transition-state theory on optB88-vdW//r2SCAN+rVV10 run on clean ruthenium (0001) surface, reaction [C4H9S]* + SiH(NMe2)3 → NMe2* + [C4H9S]SiH(NMe2)2 (SiH(NMe2)3 = tris(dimethylamino)silane) at a full inhibitor layer of butanethiol (bound by BuSH → C4H9S* + ½ H2; 5.7 per nm²), 1.57 nm² periodic slab, gas held at 10 Pa (remark: not checked against measurements; from a constrained structure, not a true saddle; with estimated vibrations) finished: log10 of the rate constant of the reaction from the adsorbed state in s⁻¹ (250 °C) = -52.7
rev-vdW-DF2//r2SCAN+rVV10 run on bare Cu(111), reaction [C6H6N]* + TiI4 → I* + [C6H6N]TiI3 at a full inhibitor layer of aniline (bound by aniline → C6H6N* + ½ H2; 5.4 per nm²), 1.48 nm² cell (remark: not checked against measurements; a lower path may exist; from a constrained structure, not a true saddle) finished: transition-state energy (relative to the separated reactants) = 5.92 eV, activation barrier (from the adsorbed state) = 6.36 eV
transition-state theory on rev-vdW-DF2//r2SCAN+rVV10 run on amorphous SiO2 with 4.1 OH per nm², reaction [C4H12NSi]* + CoCp(CO)2 → [C4H12NSi]Co(C5H5)(CO)* + CO (CoCp(CO)2 = dicarbonyl(cyclopentadienyl)cobalt) at a full inhibitor layer of bis(dimethylamino)dimethylsilane (bound by SiMe2(NMe2)2 + H* → SiC4H12N* + C2H7N; 2.1 per nm²), less one molecule per cell,, 1.45 nm² cell, gas at 10 Pa (remark: not checked against measurements; one patch of a glass that a learned potential made; the reference layer relaxed to a lower form; the slab has a lower form; with estimated vibrations) finished: log10 of the net rate per site in s⁻¹, ignoring competing reactions (150 °C) = -16.5, log10 of the net rate per site in s⁻¹, ignoring competing reactions (250 °C) = -13.5, log10 of the net rate per site in s⁻¹, ignoring competing reactions (350 °C) = -11.3
r2SCAN+rVV10 run on bare TiN(100), reaction [C6H5O]* + Ru(tmm)(CO)3 → [C6H5O]Ru(tmm)(CO)2* + CO (Ru(tmm)(CO)3 = tricarbonyl(trimethylenemethane)ruthenium) at a full inhibitor layer of phenol (bound by phenol → C6H5O* + ½ H2; 5.6 per nm²), less one molecule per cell,, 1.78 nm² cell (remark: not checked against measurements; from a constrained structure, not a true saddle) finished: transition-state energy (relative to the separated reactants) = 6.56 eV, activation barrier (from the adsorbed state) = 7.33 eV
transition-state theory on HSE06-D3(BJ)//r2SCAN+rVV10 run on unpassivated a-HfO₂ slab without adsorbates, reaction Ru(tmm)(CO)3 → Ru(tmm)(CO)2* + CO (Ru(tmm)(CO)3 = tricarbonyl(trimethylenemethane)ruthenium), 1.19 nm² periodic slab, gas held at 10 Pa (remark: not checked against measurements; one patch of a glass that a learned potential made) finished: Arrhenius activation energy of desorption of the gaseous product (250 °C) = 0.22 eV, log10 of the rate constant of desorption of the gaseous product in s⁻¹ (250 °C) = 12.9
transition-state theory on rev-vdW-DF2//r2SCAN+rVV10 run on wurtzite CoO(0001) with 5.7 bridging OH per nm² (a model of native cobalt oxide), reaction Ru(tmm)(CO)3 → Ru(tmm)(CO)2* + CO (Ru(tmm)(CO)3 = tricarbonyl(trimethylenemethane)ruthenium) at a full inhibitor layer of aniline (bound by aniline + OH* → C6H6N* + H2O; 3.6 per nm²), 1.40 nm² periodic slab, gas held at 10 Pa (remark: not checked against measurements; from a constrained structure, not a true saddle; this method nearly closes the oxide's gap; with estimated vibrations) finished: log10 of the net rate per site in s⁻¹, ignoring competing reactions (150 °C) = -24.0, log10 of the net rate per site in s⁻¹, ignoring competing reactions (250 °C) = -19.5, log10 of the net rate per site in s⁻¹, ignoring competing reactions (350 °C) = -16.4
transition-state theory on r2SCAN+rVV10 run on bare W(110), H2O adsorbed on a full inhibitor layer of N,N-dimethylaniline (bound by PhNMe2 → C8H10N* + ½ H2; 2.0 per nm²), 1.48 nm² cell, gas at 10 Pa (remark: this method missed its lab check on layers' densities and losses) finished: log10 of the equilibrium fractional coverage by the intact molecule, ignoring reactions (250 °C) = -7.5
transition-state theory on rev-vdW-DF2//r2SCAN+rVV10 run on amorphous Si3N4 with 4.3 NH2 and 4.3 NH per nm², tricarbonyl(trimethylenemethane)ruthenium adsorbed on a full inhibitor layer of pinacolborane (bound by HBpin + H* → BC6H12O2* + H2; 1.7 per nm²), less one molecule per cell,, 1.16 nm² cell, gas at 10 Pa (remark: not checked against measurements; one patch of a glass that a learned potential made; the slab has a lower form; with estimated vibrations) finished: log10 of the equilibrium fractional coverage by the intact molecule, ignoring reactions (250 °C) = -8.1
transition-state theory on r2SCAN+rVV10 run on 4H-SiC(0001) slab with every top-layer silicon atom terminated by one OH group, (1-ethyl-1,4-cyclohexadiene)(ethylbenzene)ruthenium adsorbed, 0.98 nm² periodic slab, gas held at 10 Pa (remark: not checked against measurements; crowded by its periodic images; on the hexagonally stacked one of this polytype's two terraces) finished: log10 of the equilibrium fractional coverage by the intact molecule, ignoring reactions (250 °C) = -6.4
transition-state theory on optB88-vdW//r2SCAN+rVV10 run on distorted bare cubic TaN(100) surface, reaction [C4H12NSi]* + Ta(NMe2)5 → NMe2* + [C4H12NSi]Ta(NMe2)4* (Ta(NMe2)5 = pentakis(dimethylamido)tantalum) at a full inhibitor layer of bis(dimethylamino)dimethylsilane (bound by SiMe2(NMe2)2 → SiC4H12N* + C2H6N*; 1.3 per nm²), 1.54 nm² periodic slab, gas held at 10 Pa (remark: not checked against measurements; from a constrained structure, not a true saddle; its electronic state is in doubt; the ideal slab's distortion is peculiar to this cell; with estimated vibrations) finished: log10 of the rate constant of the reaction from the adsorbed state in s⁻¹ (250 °C) = -46.5
optB88-vdW//r2SCAN+rVV10 run on clean molybdenum (110) surface, reaction Mo(cht)(CO)3 → Mo(cht)(CO)2* + CO* (Mo(cht)(CO)3 = tricarbonyl(cycloheptatriene)molybdenum) at a full inhibitor layer of acetic acid (bound by AcOH → C2H3O* + O* + ½ H2; 3.9 per nm²), less one molecule per cell,, A = 1.54 nm² per cell (remark: not checked against measurements) finished: reaction energy (from the separated reactants to the adsorbed products) = -1.50 eV